Q: What does PBEsol give for Ti2HfN (Cmmm)?
A: The electronic DOS in a window of about ±0.2 eV centered on the Fermi energy is 0.411 states/eV per atom, the mean Fermi velocity ⟨vF⟩ is 3.723 10⁵ m/s, the Voigt–Reuss–Hill shear modulus is 97.62 GPa, the VRH-averaged elastic modulus E is 242.5 GPa, the Poisson's ratio νH in the Hill approximation is 0.242 and the longitudinal sound velocity vl (polycrystalline) is 5.889 km/s.

Q: What does LDA (VWN) give for CaGe2As2 (R-3m)?
A: The electronic DOS in a window of about ±0.2 eV centered on the Fermi energy is 0.064 states/eV per atom.

Task: estimate the r2SCAN result for Zr3HfSb2P2 (P3m1).
Answer: electronic DOS in a window of about ±0.2 eV centered on the Fermi energy 0.242 states/eV per atom, Voigt–Reuss–Hill shear modulus 72.83 GPa, VRH-averaged elastic modulus E 182.3 GPa, C11 185.9 GPa, C12 77.05 GPa and C13 92.18 GPa

Q: What does MS0 give for a (100) film of CrP2 (about 7 Å thick, with W for the outermost Cr)?
A: The electronic DOS in a window of about ±0.2 eV centered on the Fermi energy is 0.510 states/eV per atom.

Task: estimate the rMS-RPBEl result for a (0001)-oriented Ru2Mo surface (P63/mmc) (13.0 Å thick film).
Answer: electronic DOS in a window of about ±0.2 eV centered on the Fermi energy 0.982 states/eV per atom

Task: estimate the r2SCAN result for the (100) surface of SrMg2Ag4 (I4/mmm) (14.3 Å film).
Answer: electronic DOS in a window of about ±0.2 eV centered on the Fermi energy 0.428 states/eV per atom

Task: estimate the PBEsol result for a thin (100)-oriented layer of Nb4SiBi2 (slab thickness of about 10 Å, surface indexed in the ordered cell).
Answer: electronic DOS in a window of about ±0.2 eV centered on the Fermi energy 0.768 states/eV per atom

Q: What does optB88-vdW give for a (100)-oriented AlGaCu surface (P4/nmm) (10.2 Å thick film) (remark: doubtful)?
A: The electronic DOS in a window of about ±0.2 eV centered on the Fermi energy is 0.281 states/eV per atom.